First-principles data

Within DFT-r2SCAN, NaLiSnF6 [P312] is found to have an electron effective mass of 0.73 m_e.

YPdMgGe2 [I-4m2] was studied in PBEsol+SOC, where its calculated band gap equals 0.00 eV.

LaPtGe2As [I4mm] was studied in DFT-HSE06, where its calculated band gap equals 0.00 eV.

Cd6Hg2Se5Te3 [P3m1] was studied in PET-OMat-S+D3(BJ) (machine-learned potential), where its lowest optical phonon at the zone centre (negative if imaginary) equals 12.45 cm⁻¹.

Within HISS+SOC, In3Al2NAs4 [R3m] (on the lattice of In3Al2NP4) is found to have a calculated band gap of 0.00 eV.

Mg3IrAu2 [P4/mmm] was studied in DFT-r2SCAN (remark: without LO-TO splitting), where its highest zone-center phonon equals 324 cm-1.

Within DFT-PBEsol, SrMg5Bi4 [P-3m1] is found to have a bulk modulus of 38 GPa.

Within DFT-HSE06, TaMoNiPt [Pmmm] is found to have a bulk modulus of 263 GPa.

MoCoSi [P-62m] was studied in DFT-r2SCAN, where its formation energy equals -0.35 eV/atom.

RbC2N2Br [C2/m] (on the lattice of KC2N2Br) was studied in PET-MAD-S 1.6 (machine-learned potential) (remark: without LO-TO splitting), where its highest zone-center phonon equals 2201 cm-1.

Within DFT (LDA), VNi [P2/m] (on the lattice of VRh) is found to have a calculated band gap of 0.00 eV.

Within vdW-DF3-opt1, NbIr2 [I4/mmm] is found to have a density of states within about 0.2 eV of the Fermi level of 1.353 states/eV per atom and a mean Fermi velocity of 2.911 10⁵ m/s.

Heusler TiPd2In was studied in DFT-PBEsol, where its density of states within about 0.2 eV of the Fermi level equals 0.826 states/eV per atom, its mean Fermi velocity equals 3.138 10⁵ m/s, its shear modulus (Hill average) equals 30.77 GPa, its Young's modulus (Hill average) equals 86.84 GPa, its elastic constant C11 equals 173.4 GPa and its elastic constant C12 equals 158.3 GPa.

RbAgC2 [P4/mmm] was studied in DFT (LDA), where its lowest optical phonon at the zone centre (negative if imaginary) equals 52.48 cm⁻¹.

Within vdW-DF-cx, Ba2PtSe [R-3m] is found to have a formation energy of -1.41 eV/atom.

Ru2Rh [I4/mmm] was studied in DFT-PBEsol (remark: doubtful), where its electron-phonon coupling constant λ equals 0.500.